Simulation summary

crystal; symmetry; case; method; remark; net spin moment [μ_B/atom]; experiment
I6 K2 Mn1; Fm-3m; -; vdW-DF2; -; 0.35; -
NbCo2Pt; P4/mmm; on the lattice of VCo2Pt; optB86b-vdW+SOC; -; 0.19; -
α-TeVO4; P21/c; biaxially strained by +1.5% in the (100) plane; r²SCAN; -; 0.17; -
Fe1 H3 Na1; P63/mmc; parallel (FM) spin order; MGGAC; -; 0.39; -
Ba3 Fe2 Nb1 S9; P-3m1; at 0.5 GPa; PBEsol; -; 0.44; -
Ag1 Fe1 O4; I-4; biaxially strained by +0.8% in the (100) plane; r²SCAN+rVV10; -; 0.18; -
Ag1 Fe1 Se4 Sn1; Imma; -; HSE06; -; 0.14; -
Fe4 Mg1 Ti1; F-43m; uniaxial strain ∥ [111]: +0.5%; SCAN+rVV10; doubtful; 1.09; -
Au1 Co8 Hf3; R3m; -; r²SCAN; -; 0.83; -
Hf1 S4 V1; I-4; FM state; PBEsol+SOC; -; 0.17; -
Ni2 Pt3; P-1; spins antiparallel between neighbouring (100) planes; PBEsol; -; 0.00; -
Ba2FeIr4Ge3; P-4m2; -; LDA; -; 0.36; -
hexagonal Mn3Ge; P63/mmc; uniaxial strain ∥ [0001]: +1.5%; LDA; -; 1.72; unstrained Mn3Ge (D0_22, I4/mmm): saturation moment per atom 0.23 μB (298 K, composition Mn3.4Ge)
Co1 Fe3 Mn3 Pt1; P4mm; biaxially strained by -0.75% in the (001) plane; BEEF-vdW; doubtful; 0.67; -
Ag2 Co2 Ir3; Cm; biaxially strained by -1.6% in the (001) plane; r²SCAN; -; 0.80; -
Se1 Te1 V1; P3m1; -; HSE06; -; 0.51; -
F6 In1 Mn1; R-3m; -; HISS; -; 0.25; -
Co1 Mn2 Ni9; P4/mmm; -; TM; -; 1.19; -
Cr1 Pt3; Pmmn; -; r²SCAN; not the ground state; 0.62; Cr1 Pt3 (Cu3Au type, Pm-3m): saturation moment per atom 0.545 μB (0 K, ordered state)
As2 Cu3 O8; P-1; ε = -2.25% along [100], all other strain components zero; PBEsol; not the ground state; 0.18; -
Fe3 Ru1 Zn4; P4/mmm; with the lattice vectors of RuFe3Al4; LDA; -; 0.78; -
CoB2PbO6; R-3; -; HSE06; -; 0.30; -
KNdO2; R-3m; -; r²SCAN; -; 0.75; -
Au4 V1; C2/m; -; r²SCAN-L; -; 0.00; Au4 V1 (I4/m): saturation moment per atom 0.2 μB (approximate, one of several experimental values)
Fe2InSi; P4/mmm; spins alternating (110) planes; PBEsol; -; 0.00; -
CuMg3O4; R-3m; on the lattice of CdMg3O4; vdW-DF-C09; -; 0.12; -
Cr2 Hf1 N1; Amm2; -; PBEsol; -; 0.12; -
Co1 Fe4 Rh1; F-43m; -; HSE06; -; 2.44; -
Cl7 Fe1 Te1; P1; at 4 GPa; LDA; -; 0.56; -
Co1 Cu5 Ni1 Ru3; P4mm; at 8 GPa; PBEsol; -; 0.20; -
Co5 Mn1 Sb1; P4/mmm; -; PBEsol+SOC; -; 0.03; -
Ga1 Ni3 Pd4; I4/mmm; -; PBEsol; -; 0.31; -